Calculated properties

[HSE06] Sr3Si6O9N4 (P3): calculated E_g (direct) = 6.12 eV, calculated band gap in the presence of spin-orbit coupling = 5.75 eV
[PBEsol] Zr4Zn2O (C2/m), (31-1) surface plane: electron work function = 3.85 eV
[r2SCAN] Sc3MgC4 (Immm): formation energy = -0.44 eV/atom
[Boltzmann equation in r2SCAN] Y4CuS3 (Cmmm): wave-like tunneling fraction of the lattice thermal conductivity at 300 K from the Boltzmann transport equation with r2SCAN = 1.05 %, r2SCAN BTE mode-averaged phonon linewidth normalized by frequency at 300 K = 0.85 %
[r2SCAN] Pd6Ag3Sb (C2/m): bulk elastic modulus = 149 GPa
[derived from AMSET without the carriers' screening of phonons (r2SCAN's bands fitted to HSE06's, with spin-orbit coupling), and from the phonons' Boltzmann equation (r2SCAN+rVV10)] AgCd2InS4 (Cm): figure of merit zT at 600 K and optimal hole doping, with κ_l scaled from its 300 K value = 0.5
[r2SCAN] Zn2GeSe4 (I-42m), (101) surface: ionization energy = 6.04 eV
[r2SCAN] trigonal K2GeF6, (01-12) surface plane: surface energy per unit area = 0.23 J m-2
[r2SCAN] Ag2HgSiSe2S2 (C2): calculated density = 5.80 g cm⁻³, decomposition energy (negative if stable) = 37 meV/atom, crystal binding energy relative to isolated atoms = 3.09 eV/atom
[HSE06] InAs3Se6 (P2_1/m): calculated E_g (direct) = 0.92 eV
[r2SCAN] CaAu6Si2 (R-3m): calculated density = 11.95 g cm⁻³, decomposition energy (negative if stable) = 45 meV/atom, crystal binding energy relative to isolated atoms = 3.83 eV/atom, DOS at the Fermi level = 0.28 per eV per atom
[r2SCAN] Nb8In (I4/mmm), (110) surface plane: surface energy per unit area = 1.92 J m-2
[DD-r2SCANH with spin-orbit coupling] Tl4As2O7 (C2/c): DD-r2SCANH minimum direct gap minus fundamental gap = 0.31 eV
[strained cells' levels (r2SCAN, without spin-orbit coupling)] Cu2GaAlTe4 (I-4), temperature: 600, bands: hse06, carriers: electrons, doping: 19: CBM deformation potential E_def = 4.0 eV
[r2SCAN] Fe3Pt4Cu (P4/mmm): bulk elastic modulus = 218 GPa
[r2SCAN+rVV10] Pb3TiO5 (P2_1): formation energy = -1.96 eV/atom
[r2SCAN] ZrPdGe (Pnma): minimum Grüneisen parameter of zone-center modes above 50 cm⁻¹ = 1.61, −∂ln ω/∂ln V of the highest-frequency phonon at Γ = 2.00, slope of wavenumber versus pressure for the highest mode at the Brillouin zone centre = 3.15 cm⁻¹ per GPa, maximum zone-center phonon frequency without the nonanalytic correction = 252 cm^-1, pressure-induced shift rate of the highest-frequency Raman peak = 3.15 cm⁻¹ per GPa, bulk modulus B under hydrostatic conditions = 160 GPa
[r2SCAN] ordered Sn0.5Ge0.5O2 (Cmmm): calculated density = 6.60 g cm⁻³, decomposition energy (negative if stable) = 49 meV/atom, crystal binding energy relative to isolated atoms = 4.84 eV/atom
[r2SCAN+U with independent particles and HSE06's gap, where absorption reaches 1 per μm] Fe9O10 (P-1), gap: HSE06, wavelength: 496, thickness: 200 (remark: by direct transitions alone, 0.11 eV above the indirect gap): absorption onset (α = 1 μm⁻¹) = 1.80 eV
[isotropic Eliashberg theory in PBEsol] Ti2CN (R-3m): superconducting transition temperature from isotropic Eliashberg theory = 1.5 K
[r2SCAN] Th2PbC (P6_3/mmc): formation energy = -0.50 eV/atom
[r2SCAN0] K3Ca2SbO6 (C2/m): ε_inf = 2.91, lowest zone-center optical phonon frequency = 84 cm^-1, top of the phonon spectrum at Γ with the LO–TO correction applied = 617 cm^-1
[r2SCAN] DyTaN2 (Pnma), (011) surface plane: electron work function = 2.45 eV
[r2SCAN+rVV10] rock-salt YAs: modulus of rigidity = 59 GPa, elastic modulus = 143 GPa
[r2SCAN+rVV10] La3GaSe6 (Cmc2_1): formation energy = -1.93 eV/atom
[Boltzmann equation in r2SCAN+U] LiVOF3 (P21): relative contribution of phonon coherences to the lattice thermal conductivity at 300 K (BTE, r2SCAN+U) = 20.00 %, mean phonon Γ/ω at 300 K (r2SCAN+U BTE) = 6.50 %
[r2SCAN] YScNi (P2_1/m): magnetic moment = 0.00 μB/atom
[r2SCAN] NbWSe4 (P-6m2): lowest of the three principal plasma energies = 0.91 eV, plasma frequency anisotropy ω_p,mid/ω_p,max along the principal axes = 1, fraction of incident solar radiation absorbed by a flat surface = 67 %, visible light transmittance of a film 10 nm thick = 48 %, localized surface plasmon resonance quality factor −ε_1/ε_2 at 633 nm = 0.00, reflectivity at 633 nm = 32 %
[rev-vdW-DF2] Bi2SeS2 (R-3m): formation energy = -0.38 eV/atom
[r2SCAN] MgCuAs (Pnma), (410) surface plane: ionization energy = 4.46 eV
[r2SCAN+U] LiNiPO4 (Cmcm), (100) surface plane (remark: perhaps lowered by a distortion): surface energy per unit area = 1.01 J m-2
[HSE06] orthorhombic perovskite BiInO3 (Pna2_1): calculated E_g (direct) = 4.31 eV